Computed values

formula; space group; method; average volume per atom [Å³ per atom]
orthorhombic Pd2Ag3LiH4; Amm2, orthorhombic; GGA-PBEsol; 11